Task: estimate the hybrid DFT (HSE06) result for Rb2Se2 [P-62m].
Answer: calculated least direct gap 2.19 eV

Task: estimate the DFT (r2SCAN) result for Co7Ti [P-6m2].
Answer: density 8.59 g/cm³, energy above competing phases 108 meV/atom, cohesive energy 4.69 eV/atom and states at Fermi level 0.89 per eV per atom